{"compound": "monoclinic ordered Mg0.25Cd0.75Se0.5Te0.5", "space_group": "#8", "method": "DFT-LDA", "calculated band gap [eV]": 0.59}